At the RPBE ΔSCF on r2SCAN+rVV10 geometries level, a surface Ru atom (bonded to H, 6 Al and 4 Ru, and to C of the adsorbate; 0.1 Å above the adsorbate-free surface's top heavy atom; one of 2 alike) beside reacted GaEt3 (split into C2H5Ga (on Al and Ru) and 2 × C2H5 (on Ru)) on bare RuAl(110) (coverage 1.00 per nm²) (remark: its lab check passed, but had no case like this; its calibration, in a metal, may not carry over; other products may be lower) shows a core-level Ru 3d5/2 binding energy (from the Fermi level, calibrated to one measured line) of 278.77 eV.
According to RPBE ΔSCF on r2SCAN+rVV10 geometries, a surface Ru atom (bonded to 9 Ru, and to Cl of the adsorbate; level with the adsorbate-free surface's top heavy atom; one of 7 alike) beside the adsorbed product of the step WCl4* → WCl3* + Cl* (earlier: WCl5 dissociates at its bond to Cl) on bare Ru(0001) surface (coverage 0.99 per nm²) (remark: its lab check passed, but had no case like this; the product may have lower forms) has a core-level Ru 3d5/2 binding energy (from the Fermi level, calibrated to one measured line) of 279.71 eV and a core-level Ru 3d5/2 binding-energy shift (relative to the substrate's own line) of -0.28 eV.